Simulation summary

crystal  case  method  remark  Na 1s binding energy minus that of sodium substituting for cadmium in charge state -1 [eV]  initial-state component of the Na 1s XPS chemical shift, referenced to sodium substituting for cadmium in the -1 charge state [eV]  final-state screening term in ΔEB(Na 1s) relative to Na_Cd(q = -1) [eV]
sphalerite-type CdTe  Na atom occupying a Cd lattice site adjacent to a H interstitial defect (Na_Cd–Hᵢ), charge 0, atom: Na with 6 Te at 2.98 to 3.62 Å and 3 Cd at 3.28 Å, part of the defect  r²SCAN ΔSCF  such values missed their lab check, which had only other elements  1.12  1.05  0.07